First-principles data

According to PET-MAD-S 1.6 (machine-learned potential), Cd2Zn4SeS5 [P1] has a bulk modulus B$_0$ of 67 GPa.
According to MACE-MPA-0 (machine-learned potential), Au1 Cu5 In2 [I4/mmm] has a bulk modulus B$_0$ of 111 GPa.
According to PET-OMAD-S (machine-learned potential), Ba5SrS2Se4 [C2/m] has a bulk modulus B$_0$ of 41 GPa.
According to PET-MAD-S 1.6 (machine-learned potential), Al1 Ga4 P4 Sb1 [R3m] has a bulk modulus B$_0$ of 71 GPa.
According to EAM (force field), Al2AuCu9 [P-3m1] has a bulk modulus B$_0$ of 94 GPa.
According to DFT (PBEsol), Ag2 Al3 La1 [P6/mmm] has a bulk modulus B$_0$ of 92 GPa.
At the PET-OMat-S+D3(BJ) (machine-learned potential) level, CdGa4P4Se [R3m] shows a bulk modulus B$_0$ of 74 GPa.
According to PET-OMat-S+D3(BJ) (machine-learned potential), Pt2 S6 Se1 Sn2 Te1 [Cm] (remark: doubtful: it relaxed to a cell whose proportions differ from the given one's by over 8%) has a bulk modulus B$_0$ of 48 GPa.